DFT results

crystal & space group & case & method & remark & Fermi contact hyperfine coupling of ⁴⁵Sc [MHz] & axial ⁴⁵Sc HFC parameter b (A$_∥$ = A$_{iso}$ + 2b) [MHz] \\
\hline
4H-SiC & P63mc & Mg on Si's site next to Sc on Si's site, 4H polytype, charge -1, spin 1, on the hexagonal site of Si and the quasi-cubic site of Si, about C1 symmetry, nucleus: Sc with 4 C at 2.10 to 2.18 Å, part of the defect, 2.1 Å from the atom with the most spin & hybrid DFT (HSE06) & transition-metal guests' couplings missed their lab check; the ground state is unsure & 22.4 & 14.0 \\